r2SCAN+rVV10 predicts that As1 Cd2 I1 [Pna21] has a lattice thermal conductivity along the most conductive direction at 300 K (BTE, r2SCAN) of 0.51 W/(m K). r2SCAN predicts that MgHgZn2Se4 [I-42m] has a lattice thermal conductivity along the most conductive direction at 300 K (BTE, r2SCAN) of 2.85 W/(m K).